Simulation summary

| compound | space group | system | method | remark | result |
|---|---|---|---|---|---|
| monoclinic IGZO | #10 | Mn substituting for Ga (Mn_Ga), Ga and Zn ordered in rows, charge 0, spin 2, about Cs symmetry, nucleus: Mn with 5 O at 1.90 to 1.97 Å, part of the defect and with the most spin | r2SCAN on HSE06 geometries | not checked against measurements | quadrupole coupling eQVzz/h of ⁵⁵Mn 52.0 MHz |
| cyclo[C(CH2CH3)CH2CH2CH2CH2] adsorbed on Rh(111) | - | - | optB88-vdW//rev-vdW-DF2 | the same calculation in rev-vdW-DF2 missed its lab check | formation energy (against CH4(g) and H2(g)) 4.41 eV |
| gaseous SeO2Cl2 | - | name: dichlorodioxoselenium | binary-encounter-Bethe (BEB) theory on Hartree-Fock orbitals with an ωB97M-V threshold | not checked against measurements | electron-impact ionization rate coefficient (Maxwellian electrons, kT = 2 eV) 1e-16 m³/s; electron-impact ionization rate coefficient (Maxwellian electrons, kT = 3 eV) 1.2e-15 m³/s; electron-impact ionization rate coefficient (Maxwellian electrons, kT = 5 eV) 1e-14 m³/s; electron-impact ionization rate coefficient (Maxwellian electrons, kT = 10 eV) 6.3e-14 m³/s |
| the gas-phase ion-pair formation e⁻ + BH2Br → BHBr⁺ + H⁻ + e⁻ | - | - | r2SCAN-D4//ωB97X-D3(BJ) | not checked against measurements | thermochemical threshold energy at 0 K 11.18 eV |
| vapor-phase ligand metathesis of In(CH3)3 with SiH2Cl2 giving InH(CH3)2 and SiHCl2CH3 | - | - | transition-state theory with Eckart tunneling on CCSD(T)//ωB97X-D3(BJ) | not checked against measurements; its basis overbinds saddles with such heavy atoms, so the barrier is probably too low | log10 of the rate constant in cm³ molecule⁻¹ s⁻¹ (100 °C, high-pressure limit) -27.4; log10 of the rate constant in cm³ molecule⁻¹ s⁻¹ (200 °C, high-pressure limit) -24.9; log10 of the rate constant in cm³ molecule⁻¹ s⁻¹ (300 °C, high-pressure limit) -23.3; log10 of the rate constant in cm³ molecule⁻¹ s⁻¹ (400 °C, high-pressure limit) -22.1 |
| gaseous TiF2Cl⁻ | - | triplet, anion of: chlorodifluorotitanium | ωB97X-D3(BJ) | a ground state's spin is unsure | zero-point energy 0.113 eV |
| bare Cu(111) | - | inhibitor layer of butylamine (bound by BuNH2 → C4H10N* + ½ H2), 1.48 nm² cell | RPBE//r2SCAN+rVV10 | r2SCAN+rVV10 missed its lab check on layers' densities and losses; the full layer is unfavourable at 200 °C and 100 Pa | saturation coverage (until sites run out or further molecules gain over 0.5 eV less than the first) 6.1 molecules per nm² |
| the gas-phase dissociative electron attachment e⁻ + W(NMe2) → W + NMe2⁻ | - | - | B2GP-PLYP-D3(BJ)//ωB97X-D3(BJ) | not checked against measurements; includes a large, rough spin-orbit shift; a ground state's spin is unsure | thermochemical threshold energy at 0 K 3.30 eV |